DFT results

formula	symmetry	method	plasma frequency ωp of the free electrons [eV]
CsAu3Te3	Pm-3n	r²SCAN, from the optical spectrum	2.70
La2BiO2	I4/mmm	r²SCAN, from the optical spectrum	4.14